compound  space group  theory  remark  result
Na₂HF  P4/mmm  PBEsol  -  theoretical minimum direct band gap 4.803 eV
In2GaAlP4  Pm  PBEsol  doubtful  static k value 13.0